Compound  Symmetry  Case  Theory  Remark  Result
Ge4Se3Te  Pm  -  r2SCAN+rVV10  -  a 4.581 Å; b-axis lattice constant 3.892 Å; c-axis length 11.20 Å; ρ<sub>calc</sub> 5.450 g/cm3; average nearest-neighbor distance 2.571 Å; angle β between the conventional lattice vectors a and c 90.14 degrees
Ta<sub>2</sub>NbCrV<sub>2</sub>C<sub>4</sub>  Pm, no. 6  on the lattice of Ta2HfNbV2C4  AM05  -  D(E) averaged from about 0.2 eV below to about 0.2 eV above E<sub>F</sub> 0.606 states/eV per atom; highest spin moment of any atom 0.004 μ_B
ordered Zr<sub>0.75</sub>Ti<sub>0.25</sub>O<sub>2</sub>  I-42m, no. 121  -  GGA-PBE  doubtful: it includes the strain energy of another functional's geometry  enthalpy of formation -3.3 eV per atom
α-AlF3  R-3c  -  GGA-PBE  doubtful  wavenumber of the lowest-lying optical phonon at the Brillouin zone centre (negative if imaginary) 77.72 cm⁻¹